orthorhombic GaNi2Cu2Zr (Imm2) was studied in DFT-r2SCAN (remark: doubtful: the cell and its end members may not have kept one structure), where its energy of mixing from ZrNi4Ga and ZrCu4Ga in the F-43m structure equals -19.97 meV/atom.